Computed values

We ran r²SCAN+U on Mg1 Ni1 O2 [No. 141] and found that its energy above the convex hull is 0.0 meV atom⁻¹ and its density is 5.19 g/cc.